Computed values

crystal & symmetry & theory & remark & result \\
\hline
monoclinic nickel platinum selenide NiPt2Se6 & C2/m & r2SCAN+rVV10 & - & number of 3d electrons per nickel atom in filled states 8.6; EF-referenced center of mass of the occupied Ni 3d partial DOS -3.07 eV; number of 5d electrons per platinum atom in filled states 8.4; EF-referenced center of mass of the occupied Pt 5d partial DOS -4.41 eV; number of 4p electrons per selenium atom in filled states 4.3; EF-referenced center of mass of the occupied Se 4p partial DOS -3.69 eV \\
trigonal ordered CaAuSb0.5P0.5 & P3m1 & r2SCAN meta-GGA & metallic, and in good metals electrons carry most of the heat & B/G 2.08; compressional wave velocity 3.72 km/s; shear sound velocity 2.01 km/s; Debye sound velocity vD 2.24 km/s; Debye temperature (ΘD) 234 K; theoretical minimum κL 0.53 W/mK \\
GaHSe & Cm & r2SCAN+rVV10 & - & hole effective mass at 5 degrees from the direction perpendicular to the ab plane 1.1 mₑ; hole mass 5° off the a-axis 3.4 mₑ; mh* (∥ b) 3.5 mₑ \\
tetragonal intermetallic VCu4Au5 & P4/mmm & r2SCAN meta-GGA & - & absolute local spin moment on V including SOC 2.06 μ_B \\